First-principles data

We ran r2SCAN+D4 on triclinic Br1 Ga2 I1 (space group P-1) and found that its calculated monolayer Eg,dir − Eg is 0.00 eV, its single-layer E_vac − E_VBM (E_vac − EF for a metal) is 4.84 eV, its work function difference ΔΦ between the two faces of a free-standing layer is 0.00 eV, its calculated Eg(monolayer) − Eg(bulk) is 0.26 eV and its total magnetic moment per area of an isolated single layer is 0 μB per nm².
We ran r²SCAN on hexagonal Be2 Ta1 (space group P6/mmm) and found that its net magnetic moment μ is 0.00 μB per atom.
We ran r²SCAN on rhombohedral Ir3 Pt1 Sr2 (space group R-3m) and found that its net magnetic moment μ is 0.11 μB per atom.
We ran r2SCAN, for the best-conducting or the mean polarisation on Ca2Pt2Al (space group C2/c) and found that its ħω_p of the lowest plasmon (most conductive polarisation or polarisation average) is 9.44 eV.
We ran r²SCAN on CsYO2 (space group P63/mmc) and found that its G-modulus is 44 GPa and its elastic modulus (E) is 113 GPa.
We ran r²SCAN on cubic Ir4 Y1 Yb1 (space group F-43m) and found that its largest local moment is 0.38 μ_B, its magnetisation μ0M is 0.00 T, its spin polarization ratio at the Fermi energy (absolute value) is 0.0 % and its magnetic energy difference ΔE = E_other − EFM (lowest-energy other order) is -12 meV per magnetic atom.
When tetragonal Cd3 Li2 (space group P4/mbm) is calculated with r²SCAN, the formation energy from the elements is -0.17 eV/atom.
We ran r2SCAN+rVV10, averaged at 300 K on triclinic S3 Se1 Ta1 (space group P-1) and found that its avg. mh* is 0.86 mₑ.
We ran HSE on orthorhombic magnesium orthogermanate (space group Imma) and found that its calculated smallest direct gap is 5.10 eV, its crystal density is 4.27 g/cc and its ΔE vs. competing phases is 44 meV/atom. When Mg2GeO4 (olivine, Pnma) is measured, the density is 4.029 g/cm³ (single crystal, 298 K). When Mg2GeO4 (spinel, Fd-3m) is measured, the optical gap is 5.1 eV (film, spectroscopic ellipsometry).
We ran DD-r2SCANH with spin-orbit coupling on monoclinic As1 Rb1 Se2 (space group Cc) and found that its calculated band gap is 3.31 eV.
We ran r²SCAN on SrCaPd2P2 (space group P-6m2) and found that its energy width ΔE of the transparent range above the lowest plasmon resonance is 0.00 eV, its width of the hyperbolic energy window is 0.61 eV, its chroma C* is 4, its L* value is 71, its color coordinate a* is 0.00 and its CIE 1976 colour parameter b* is 4.
When orthorhombic caesium tin iodide (space group Pmmm) is calculated with r²SCAN, the electron density-of-states effective mass is 1.297 mₑ, the effective electron mass mn* in the direction of lowest mass is 0.062 mₑ, the electron effective mass in the heaviest direction is 14.54 mₑ, the energy separation to the next conduction band at the CBM is 0.88 eV, the density of states effective mass of holes mdh is 0.688 mₑ and the minimum eigenvalue of the hole effective-mass tensor is 0.125 mₑ.
We ran PBEsol, Reuss's bound at 300 K on orthorhombic N2 Pr1 Ti1 (space group Pmmn) and found that its Reuss-averaged bulk modulus at 300 K (PBEsol) is 171 GPa.
We ran r2SCAN with spin-orbit coupling on Li2PdAt6 (space group P-31m) and found that its Eg (r2SCAN+SOC) is 0.00 eV.
We ran r²SCAN on orthorhombic Be1 F4 Li1 Na1 (space group Pnma) and found that its calculated band gap is 8.56 eV.
We ran LDA on orthorhombic Ca1 Si2 Zn1 (space group Cmcm) and found that its formation energy from the elements is -0.38 eV/atom.